DFT results

The (0001) surface of MnHfO3 [R3c] was studied in r²SCAN+U, where its surface energy equals 1.61 J/m².